Computed values

Compound, Symmetry, Theory, Elastic constant C44 [GPa], Poisson's ratio (Hill average), Longitudinal speed of sound in a polycrystal [km/s], Transverse speed of sound in a polycrystal [km/s], Elastic Debye temperature [K]
tetragonal MgYSn2 intermetallic, "P4/mmm, #123", MACE-MPA-0 (machine-learned potential), 27.84, 0.300, 3.868, 2.066, 236.2